PbZr0.5Ti0.5O3(001) thin-film capacitor (polar tetragonal P4mm phase) with Ir-terminated IrAl(001) electrodes at zero bias (short circuit), 16 cation planes thick, ending in (Zr,Ti)O2 below and PbO above, ordered alloy, CsCl-type IrAl strained to fit the film, abrupt single-domain model, polarized toward the top interface, planes counted from the interface that the polarization points away from | r2SCAN+rVV10 (remark: not checked against measurements; the electrode is strained by up to 5.7%) | mean QTAIM charge of the cations in cation plane 1 2.39 e | mean QTAIM charge of the cations in cation plane 2 1.41 e | mean QTAIM charge of the cations in cation plane 3 2.45 e | mean QTAIM charge of the cations in cation plane 4 1.40 e | mean QTAIM charge of the cations in cation plane 5 2.45 e | mean QTAIM charge of the cations in cation plane 6 1.40 e
zero-bias MIM junction of FE Hf0.5Zr0.5O2(001) (Pca2_1) with W(110) on both sides, 8 cation planes thick, ordered alloy, bcc W strained to fit the film, single domain, polarization counted from cubic fluorite, with Sn in place of all the outermost cations at its top interface, polarized toward the top interface, planes counted from the interface that the polarization points away from | r2SCAN+rVV10 (remark: not checked against measurements; an interface reacted) | mean QTAIM charge of the cations in cation plane 1 2.46 e | mean QTAIM charge of the cations in cation plane 2 2.67 e | mean QTAIM charge of the cations in cation plane 3 2.67 e | mean QTAIM charge of the cations in cation plane 4 2.67 e | mean QTAIM charge of the cations in cation plane 5 2.67 e | mean QTAIM charge of the cations in cation plane 6 2.67 e